Calculated properties

crystal, system, method, remark, shift of the top interface's electron barrier from the unmodified interface's [eV]
shorted FeCAP made of (001)-oriented Pca21 Hf0.5Zr0.5O2 and Mo(110) electrodes, "8 cation planes thick, ordered alloy, bcc Mo strained to fit the film, abrupt single-domain model, polarization counted from cubic fluorite, with Ta in place of the metal of the electrode's first plane at its top interface, polarized toward the top interface", RPBE on r²SCAN+rVV10 geometries, not checked against measurements, -0.26
Mo(110)/w-Al0.67Sc0.33N(0001)/Mo(110) capacitor in short circuit, "8 cation planes thick, ordered alloy with zigzag chains of the rarer cation, bcc Mo strained to fit the film, single domain, with Ti in place of the metal of the electrode's first plane at its top interface, polarized toward the top interface", RPBE on r²SCAN+rVV10 geometries, not checked against measurements; an interface reacted, -0.53
shorted FeCAP made of (001)-oriented Pca21 Hf0.5Zr0.5O2 and W(110) electrodes, "8 cation planes thick, ordered alloy, bcc W strained to fit the film, abrupt single-domain model, polarization counted from cubic fluorite, with Mo in place of the metal of the electrode's first plane at its top interface, polarized away from the top interface", TASK on r²SCAN+rVV10 geometries, not checked against measurements, 0.07
orthorhombic (Pca2_1) Hf0.5Zr0.5O2(001) ferroelectric capacitor with Ti-terminated TiN(111) electrodes at zero bias, "8 cation planes thick, ordered alloy, rock-salt TiN strained to fit the film, abrupt single-domain model, polarization counted from cubic fluorite, with Nb in place of the metal of the electrode's first plane at its top interface, polarized away from the top interface", LDA on r²SCAN+rVV10 geometries, not checked against measurements; the film became distorted at an interface; the reference film became distorted at an interface, 0.04
Pt(111)/w-Al0.67Sc0.33N(0001)/Pt(111) capacitor in short circuit, "8 cation planes thick, ordered alloy with zigzag chains of the rarer cation, fcc Pt strained to fit the film, abrupt single-domain model, with Mo in place of the metal of the electrode's first plane at its top interface, polarized away from the top interface", RPBE on r²SCAN+rVV10 geometries, not checked against measurements; an electrode reconstructed, -0.98